Simulation summary

GW (G0W0@r2SCAN) run on tetragonal Mg4Rb2KCsP4 in I4mm, tetragonal, (100) in-plane biaxial strain of +2% finished: theoretical band gap = 2.44 eV